First-principles data

1. ordered Sn0.4Ge0.2Si0.4 in C2/m, (110) surface plane, hydrogen-terminated film, 8.2 Å thick: LDA IP 4.8 eV
2. RhNbO4 in P2/c, (010) surface, 5.7 Å film: GGA-PBEsol IP 6.5 eV
3. Cu2SiSe3 in Cmc21, (100) surface plane, 11.5 Å thick: r²SCAN IP 4.9 eV
4. In3Ga2As4Sb in Cm, (010) surface, 6.4 Å film: LDA IP 5.1 eV